Calculated properties

| crystal | symmetry | method | calculated E$_{gap}$ [eV] |
|---|---|---|---|
| AlSe | C2/m, #12 | LDA | 1.10 |